Computed values

formula	space group	system	method	remark	avg. interlayer spacing [angstrom]
SnHfS2Se2	No. 6	-	PBE+D3(BJ)	-	5.931
SnZrSe4	No. 10	-	PBE+D3(BJ)	-	5.969
SnBaF4	No. 129	sheet, 2 layers	PBE+D3(BJ)	doubtful	10.86
Bi2Sb2Se3Te3	No. 8	-	PBE+D3(BJ)	-	9.735
WMo3SeTe7	Pm	-	PBE+D3(BJ)	-	13.23
ordered GaTe0.5Se0.5	No. 8	-	PBE+D3(BJ)	-	7.184
ordered W0.5Mo0.5O3	No. 6	-	rVV10	-	7.090
NbZrS2Te2	P2/m	-	r²SCAN+D3(BJ)	-	6.484
Sb6STe8	No. 12	-	PBE+D3(BJ)	-	9.888
BiSbSe3	No. 8	-	PBE+D3(BJ)	-	9.126
Bi2Sb2As3Br3	Cm	-	PBE+D3(BJ)	-	9.178
ZrHfS2Se2	No. 12	-	PBE+D3(BJ)	-	5.947